With r²SCAN+rVV10, we obtain for ZnAuF7 (space group Imma) a calculated density of 5.14 g/cc, an energy relative to competing phases of 23 meV per atom and a crystal binding energy relative to isolated atoms of 2.80 eV per atom. With r²SCAN+U, we obtain for InCrTeO6 (space group P-31c, #163) a calculated density of 6.29 g/cc and an energy relative to competing phases of 13 meV per atom. Calculations on β-divanadium pentoxide (space group P21/m, #11) with r²SCAN+D4 yield a calculated density of 3.82 g/cc and an energy relative to competing phases of 24 meV per atom. As measured, V2O5 (Pmmn) has a density of 3.4 g/cm³ (given as relative density). Calculations on Ta8W4AsS23 (space group Cm, #8) with r²SCAN yield a calculated density of 6.94 g/cc, an energy relative to competing phases of 39 meV per atom, a crystal binding energy relative to isolated atoms of 5.67 eV per atom and a density of states at the Fermi level of 0.29 per eV per atom. Calculations on CaFe4(AsO4)2(SO4)4 (space group P1) with r²SCAN+rVV10 yield a calculated density of 3.44 g/cc, an energy relative to competing phases of 35 meV per atom and a crystal binding energy relative to isolated atoms of 4.76 eV per atom. With r²SCAN, we obtain for TbPt2Sn (space group P63/mmc) a calculated density of 13.72 g/cc, an energy relative to competing phases of -26 meV per atom and a density of states at the Fermi level of 0.45 per eV per atom. With r²SCAN+rVV10, we obtain for BiRuS (bismuth ruthenium sulfide) (space group P21/c, #14) a calculated density of 9.70 g/cc, an energy relative to competing phases of -8 meV per atom and a crystal binding energy relative to isolated atoms of 4.46 eV per atom. Calculations on NaTh2Ga2Ge2N2 (space group R-3m) with r²SCAN+rVV10 yield a calculated density of 7.23 g/cc, an energy relative to competing phases of 10 meV per atom, a crystal binding energy relative to isolated atoms of 5.14 eV per atom and a density of states at the Fermi level of 0.35 per eV per atom. With r²SCAN, we obtain for the Hf-Pt compound HfPt2 (space group Fm-3m, #225) a calculated density of 15.79 g/cc, an energy relative to competing phases of 373 meV per atom, a crystal binding energy relative to isolated atoms of 6.71 eV per atom and a density of states at the Fermi level of 0.45 per eV per atom. Calculations on Ni4OF6 (space group P4/mbm, #127) with r²SCAN+U yield a calculated density of 4.19 g/cc and an energy relative to competing phases of 69 meV per atom. With r²SCAN, we obtain for the Cu-Zn-Al compound Cu3Zn2Al (space group P-3m1, #164) a calculated density of 7.67 g/cc, an energy relative to competing phases of 14 meV per atom, a crystal binding energy relative to isolated atoms of 3.20 eV per atom and a density of states at the Fermi level of 0.21 per eV per atom. With r²SCAN, we obtain for Y12Co35PdB24 (space group Cmmm) a calculated density of 7.44 g/cc, a crystal binding energy relative to isolated atoms of 5.51 eV per atom and a density of states at the Fermi level of 0.269 per eV per atom.